crystal & system & method & remark & result \\
\hline
amorphous oxide of In and Ga in the atomic ratio 2:1 & O atom (bonded to 2 In and 2 Ga at 1.90 to 2.22 Å), defect-free, quenched sample 4 & r2SCAN & such values missed their lab check; a learned potential made the glass & C_Q(¹⁷O) 1.46 MHz; η_Q 0.48 \\
amorphous oxide of In and Ga in the atomic ratio 1:5 & O atom (bonded to 1 In and 2 Ga; 2.66 Å from the defect) at an O vacancy with one H 4.1 Å away (charge +1; as H on metal; the missing O was bonded to 3 Ga; the metals nearest to the vacant site are Ga at 2.2 Å, Ga at 2.6 Å, Ga at 2.9 Å, Ga at 3.1 Å and Ga at 3.1 Å) & HSE06 on r2SCAN geometries & such values missed their lab check; a learned potential made the glass & C_Q(¹⁷O) -4.03 MHz \\
amorphous In-Ga-Zn oxide (In:Ga:Zn = 1:4:1) & O atom (bonded to 1 In and 2 Ga at 1.86 to 2.17 Å), defect-free, quenched sample 3 & r2SCAN & such values missed their lab check; a learned potential made the glass; the sign means little, as η is near 1 & C_Q(¹⁷O) 2.49 MHz; η_Q 0.97 \\
amorphous In-Ga-Zn oxide (In:Ga:Zn = 1:3:6) & O atom (bonded to 1 In and 4 Zn; 3.10 Å from the defect) at interstitial H (charge +1; as a hydroxyl; nearest metals Zn at 2.4 Å, Zn at 2.4 Å, Zn at 2.5 Å, In at 2.8 Å and Ga at 2.8 Å) & HSE06 on r2SCAN geometries & such values missed their lab check; a learned potential made the glass; includes a lasting rearrangement of the glass & C_Q(¹⁷O) 1.53 MHz \\
am-InGaZnO4 & O atom (bonded to 2 In, 1 Ga and 1 Zn; 3.44 Å from the defect) at an O vacancy with one H 3.4 Å away (charge -1; as H on metal; the missing O was bonded to 3 In and 1 Ga; the metals nearest to the vacant site are Ga at 1.5 Å, Zn at 1.9 Å, Ga at 2.2 Å, Zn at 3.2 Å and Ga at 3.3 Å) & r2SCAN & such values missed their lab check; a learned potential made the glass; metals trap two of the electrons, and in HSE06 such forms are almost never as stable as charge +1 & C_Q(¹⁷O) 2.02 MHz; η_Q 0.62 \\
amorphous In-Ga-Zn oxide (In:Ga:Zn = 10:1:1) & O atom (bonded to 2 In and 1 Ga; 3.08 Å from the defect) at an O vacancy with one H 2.7 Å away (charge -1; as H on metal; the missing O was bonded to 3 In; the metals nearest to the vacant site are Ga at 1.6 Å, In at 2.1 Å, In at 2.1 Å, In at 2.2 Å and In at 3.9 Å) & HSE06 on r2SCAN geometries & such values missed their lab check; a learned potential made the glass; it may ionize in a larger cell; metals trap two of the electrons, and in HSE06 such forms are almost never as stable as charge +1 & C_Q(¹⁷O) 5.65 MHz \\
amorphous oxide of In and Ga in the atomic ratio 1:1 & O atom (bonded to 3 In and 1 Ga at 1.86 to 2.35 Å), defect-free, quenched sample 8 & HSE06 on r2SCAN geometries & such values missed their lab check; a learned potential made the glass; the sign means little, as η is near 1 & C_Q(¹⁷O) 2.17 MHz \\
amorphous oxide of In and Zn in the atomic ratio 1:5 & O atom (bonded to 1 In and 3 Zn; 3.22 Å from the defect) at an O vacancy holding one H (charge +1; as H on metal; the missing O was bonded to 4 Zn; nearest metals Zn at 1.9 Å, Zn at 2.0 Å, Zn at 2.1 Å, Zn at 3.1 Å and Zn at 3.1 Å) & r2SCAN & such values missed their lab check; a learned potential made the glass & C_Q(¹⁷O) -1.63 MHz; η_Q 0.76 \\